{"compound": "amorphous Fe66Co19P15", "method": "r2SCAN meta-GGA", "remark": "a learned potential made the glass", "mass density ρm [g/cc]": 7.442, "mean coordination number (MCN)": 12.4, "average bond distance [Å]": 2.559, "ΔE_form [eV/atom]": -0.0685}
{"compound": "amorphous In74Ga14Al6Ge6 oxide", "method": "r²SCAN+rVV10", "remark": "a learned potential made the glass", "mass density ρm [g/cc]": 6.339, "Young's modulus E [GPa]": 108, "average cation coordination number": 5.36, "average bond distance [Å]": 2.092, "ΔE_form [eV/atom]": -1.89}